crystal	space group	system	method	typical distance from In to the nearest In [Å]	typical distance from In to the nearest Ta [Å]	typical distance from Ta to the nearest Ta [Å]
tantalum (Ta)	No. 229	randomly distributed substitutional In on Ta sites, 12.0 per 100 lattice sites	PBEsol	3.20	2.88	2.78